At the HSE06 hybrid DFT level, a Zr–vacancy defect pair (ZrLa–VO) in hexagonal lanthana (space group P-3m1) (q = +2, S = 1/2, O site with 4 La neighbors at an average distance of 2.39 Å, approximately C_3v symmetry) shows an integrated spin density summed over all La sites of 0.65 electrons, an integrated spin density summed over all O sites of 0.30 electrons and an integrated spin density summed over all Zr sites of 0.05 electrons.